DFT results

## Hf5Co2Au (space group I4/mcm), neutral Hf interstitial, 32-atom cell, from the pure elements
vdW-DF-cx results
remark: doubtful: it includes the strain energy of another functional's geometry
formation energy E<sub>f</sub>: 2.0 eV

## Ni<sub>2</sub>CuSb (space group Fm-3m, No. 225), neutral Ni monovacancy, 32-atom host supercell, chemical potentials taken from the elemental phases
r2SCAN+rVV10 results
formation energy E<sub>f</sub>: 0.0 eV

## PbBi<sub>2</sub>Po<sub>4</sub> (space group R-3m, No. 166), neutral interstitial Bi, 28-atom host supercell, chemical potentials taken from the elemental phases
rVV10 results
formation energy E<sub>f</sub>: 1.6 eV

## Pt<sub>3</sub>Pd<sub>3</sub>GeSi<sub>2</sub> (space group P3, No. 143), neutral Pt-on-Pd antisite defect, 27-atom host supercell, chemical potentials taken from the elemental phases
HSE06 results
remark: doubtful: it includes the strain energy of another functional's geometry
formation energy E<sub>f</sub>: 0.3 eV

## AgZn<sub>5</sub>Ga<sub>4</sub> (space group R-3m, No. 166), neutral Ag monovacancy, 40-atom host supercell, chemical potentials taken from the elemental phases
r2SCAN+SOC results
remark: doubtful: it includes the strain energy of another functional's geometry
formation energy E<sub>f</sub>: 0.9 eV

## LiAgBi<sub>2</sub>Se<sub>4</sub> (space group P2/m, No. 10), neutral Ag-on-Li antisite defect, 32-atom host supercell, chemical potentials taken from the elemental phases
r2SCAN results
formation energy E<sub>f</sub>: 2.0 eV

## LaZnRhGe2 (space group I-4m2), neutral C interstitial, 25-atom cell, from the pure elements
r2SCAN+SOC results
remark: doubtful: it includes the strain energy of another functional's geometry
formation energy E<sub>f</sub>: 2.8 eV

## Ag<sub>7</sub>Sn (space group Fm-3m, No. 225), neutral interstitial Ag, 32-atom host supercell, Sn-rich regime
PBEsol+D3(BJ) results
remark: doubtful: it includes the strain energy of another functional's geometry
formation energy E<sub>f</sub>: 1.9 eV

## ZrNi<sub>6</sub>Al (space group P4/mmm, No. 123), neutral Ni monovacancy (next to 4 Al and 8 Ni), 32-atom host supercell, chemical potentials taken from the elemental phases
PBEsol results
formation energy E<sub>f</sub>: 1.8 eV

## CaPS3, neutral S-on-P antisite in a sheet, 40-atom cell, from the pure elements
r2SCAN+D3(BJ)-ATM results
formation energy E<sub>f</sub>: 3.2 eV

## SiGe (space group Imm2, No. 44), neutral Ge monovacancy (next to 2 Ge and 2 Si), 32-atom host supercell, Ge-rich regime
rVV10 results
remark: doubtful: it includes the strain energy of another functional's geometry
formation energy E<sub>f</sub>: 2.1 eV

## Zn<sub>4</sub>Al<sub>3</sub> (space group P6<sub>3</sub>/m, No. 176), neutral Al-on-Zn antisite defect (next to 3 Al and 9 Zn), 28-atom host supercell, Al-rich regime
LDA results
remark: doubtful: it includes the strain energy of another functional's geometry
formation energy E<sub>f</sub>: 0.1 eV

## Hf<sub>3</sub>Zr<sub>3</sub>NiSb<sub>2</sub> (space group P31m, No. 157), neutral H interstitial defect, 27-atom host supercell, chemical potentials taken from the elemental phases
MACE-MPA-0 (machine-learned potential) results
formation energy E<sub>f</sub>: -0.6 eV

## Hf2PdAg3 (space group P4mm), neutral Ag vacancy (next to 4 Ag, 5 Hf and 1 Pd), 24-atom cell, from the pure elements
r2SCAN+SOC results
formation energy E<sub>f</sub>: 1.4 eV

## PbSe (space group P-3m1), neutral Se vacancy, 36-atom cell, Pb-rich
mBEEF results
remark: doubtful: it includes the strain energy of another functional's geometry
formation energy E<sub>f</sub>: 0.7 eV

## LiCO<sub>2</sub> (space group P2<sub>1</sub>/c, No. 14), neutral O monovacancy (site 2 of 2), 32-atom host supercell, chemical potentials taken from the elemental phases
HSE06 results
remark: doubtful: it includes the strain energy of another functional's geometry
formation energy E<sub>f</sub>: 5.3 eV

## HfPt<sub>6</sub>Ga (space group P4/mmm, No. 123), neutral Ga-on-Pt antisite defect (next to 4 Hf and 8 Pt), 32-atom host supercell, chemical potentials taken from the elemental phases
PET-OMat-S (machine-learned potential) results
formation energy E<sub>f</sub>: 0.5 eV

## Sr<sub>2</sub>Pd<sub>4</sub>GeBi<sub>3</sub> (space group P-4m2, No. 115), neutral Sr monovacancy, 30-atom host supercell, chemical potentials taken from the elemental phases
PBEsol results
formation energy E<sub>f</sub>: 3.4 eV

## Pd2AuIn (space group P4/mmm), neutral Au vacancy, 32-atom cell, from the pure elements
PET-OMAD-S (machine-learned potential) results
formation energy E<sub>f</sub>: 1.3 eV

## W<sub>2</sub>IrCo (space group P4/mmm, No. 123), neutral Ir monovacancy, 32-atom host supercell, chemical potentials taken from the elemental phases
SOGGA11 results
remark: doubtful: it includes the strain energy of another functional's geometry
formation energy E<sub>f</sub>: 3.2 eV

## Hf2Ta2Se7Te (space group Pm), neutral Se vacancy (site 3 of 7), 24-atom cell, from the pure elements
PET-OMAD-S (machine-learned potential) results
remark: doubtful: it includes the strain energy of another functional's geometry
formation energy E<sub>f</sub>: 2.4 eV

## Sc<sub>5</sub>Se<sub>8</sub> (space group C2/m, No. 12), neutral Sc monovacancy (site 3 of 3), 26-atom host supercell, Se-rich regime
MACE-MPA-0 (machine-learned potential) results
remark: doubtful: the cell, or its vacuum, may be too small for this result
formation energy E<sub>f</sub>: 2.5 eV

## Cd3ZnSn2O8 (space group Imm2), neutral Zn-on-Cd antisite (6-fold site), 28-atom cell, from the pure elements
r2SCAN+D3(BJ)-ATM results
formation energy E<sub>f</sub>: -0.7 eV

## HfTi5Nb2N8 (space group I4/mmm), neutral Nb vacancy, 32-atom cell, from the pure elements
HSE06 results
remark: doubtful: it includes the strain energy of another functional's geometry
formation energy E<sub>f</sub>: 1.7 eV

## NaAgIn2Te4 (space group I-4), neutral Na vacancy, 32-atom cell, from the pure elements
PBEsol results
formation energy E<sub>f</sub>: 2.2 eV

## RuIr<sub>6</sub>Ni (space group P4/mmm, No. 123), neutral Ir monovacancy (next to 8 Ir and 4 Ni), 32-atom host supercell, chemical potentials taken from the elemental phases
optPBE-vdW results
remark: doubtful: it includes the strain energy of another functional's geometry
formation energy E<sub>f</sub>: 1.9 eV

## Ta2W5Mo (space group Pbam), neutral W vacancy (site 1 of 3), 32-atom cell, from the pure elements
HSE06 results
remark: doubtful: it includes the strain energy of another functional's geometry
formation energy E<sub>f</sub>: 4.4 eV

## AcScTeO<sub>6</sub> (space group P312, No. 149), neutral interstitial Sc, 27-atom host supercell, chemical potentials taken from the elemental phases
LDA results
remark: doubtful: it includes the strain energy of another functional's geometry
formation energy E<sub>f</sub>: -3.2 eV

## Au5Ag2Cu (space group C2/m), neutral Ag-on-Au antisite (next to 8 Au and 4 Cu), 32-atom cell, from the pure elements
r2SCAN results
formation energy E<sub>f</sub>: 0.0 eV

## Y<sub>4</sub>Se<sub>5</sub>Te (space group C2/m, No. 12), neutral Te-on-Se antisite defect (site 2 of 3), 30-atom host supercell, chemical potentials taken from the elemental phases
r2SCAN results
formation energy E<sub>f</sub>: 0.8 eV

## Au3Cu7Ga4 (space group P-1), neutral Au-on-Ga antisite (next to 4 Au and 6 Cu), 28-atom cell, from the pure elements
r2SCAN results
formation energy E<sub>f</sub>: 0.1 eV

## Mn<sub>2</sub>Cr<sub>3</sub>AlS<sub>8</sub> (space group R-3m, No. 166), neutral Mn-on-Cr antisite defect, 28-atom host supercell, chemical potentials taken from the elemental phases
r2SCAN results
formation energy E<sub>f</sub>: 0.6 eV